Calculated properties

Formula, Space group, Case, Theory, Remark, Result
orthorhombic LaInO3, Pnma, -, a search for surface states (r2SCAN), may differ on a face or cut of like energy, "calculated Eg(surface, semilocal) 2.76 eV"
CaLa2B2N4, Immm, -, r2SCAN+rVV10, -, cell volume per atom 13.9 Å^3/atom
chalcopyrite CdSiAs2, -, "neutral cadmium vacancy (V(Cd)), Cd-rich", r2SCAN+rVV10, -, defect formation energy 2.25 eV
Cd5OS4, "I-4m2, tetragonal", bismuth substituting for sulfur (Bi(S)), "the study of a defect (r2SCAN, along one configuration coordinate)", -, defect emission linewidth (FWHM) at room temperature 0.36 eV; HR factor of the defect 14.3
AgAl3As2Se2, "P-4m2, tetragonal", -, r2SCAN+rVV10, -, formation enthalpy -0.64 eV per atom
ordered Bi2Se1.5S1.5, "Pmc21, orthorhombic", -, r2SCAN+rVV10, -, hydrogenic acceptor binding energy 4.1 meV; effective acceptor Bohr radius aA 30.7 Å; hydrogenic donor binding energy 2.5 meV; effective donor Bohr radius aD 48.4 Å; ε_static (point-charge screening) 59.9
Co4Zn, "I4/m, tetragonal", -, r²SCAN, -, calculated Eg 0.00 eV
ordered MgTe0.75Se0.25, "P-43m, cubic", -, derived from a search for surface states (r2SCAN+rVV10), -, surface-to-bulk band gap ratio (semilocal DFT) 96 %